crystal; system; functional; remark; result
dimerized Si(100)-(2×1) slab with one Si–NH2 and one Si–H bond per dimer (all Si–NH2 on the same side of the row); band of the Si-N stretch of NH2 bonded to Hf and Si (one mode per cell) at the reacting site after the step N-H* + Hf(NEtMe)4 → N-Hf(NEtMe)3* + HNEtMe, A_cell = 1.2 nm²; GGA-PBEsol; the product may have lower forms; mean length of the stretching bonds 1.806 Å
interstitial H in amorphous In-Mg-Zn oxide (In:Mg:Zn = 3:1:2); charge -1, as a hydroxyl whose O is bonded to Mg at 2.20 Å, In at 2.30 Å, with the next O 2.45 Å from H; r²SCAN; "a learned potential made the glass; this method's wavenumbers just missed their lab check"; "harmonic O-H stretch wavenumber 3750 cm-1; O-H bond length 0.966 Å; Bader charge of H 0.53 e"